Simulation summary

At the DFT-HSE06 level, N on O's site in Ba2LaNbO6 (C2/m) (site 8j at 0.04 0.27 0.32) (remark: further charges may be stable) shows a transition level ε(3+/2+) measured from the VBM of 1.73 eV, a transition level ε(3+/2+) measured down from the CBM of 2.85 eV, a transition level ε(2+/+) measured from the VBM of 1.82 eV, a transition level ε(2+/+) measured down from the CBM of 2.77 eV, a transition level ε(+/−) measured from the VBM of 2.07 eV and a transition level ε(+/−) measured down from the CBM of 2.51 eV.
According to r2SCAN+rVV10 with HSE06 band edges, a Cl dopant on a Se site in GaSe (C2/m) (atomic position 4i: 0.04, 0, 0.33) has a zero-phonon energy for hole capture at a centre of charge -1 of 1.38 eV, a Franck–Condon shift for hole capture at charge -1 of 0.85 eV, a mean phonon energy ħω for hole capture at q = -1 of 15 meV, a lower bound on the Huang–Rhys factor S for hole capture in charge state -1 of 57.6, a classical barrier for nonradiative hole capture in charge state -1 of 0.08 eV and a free-to-bound emission peak (radiative hole capture, initial q = -1) of 0.53 eV.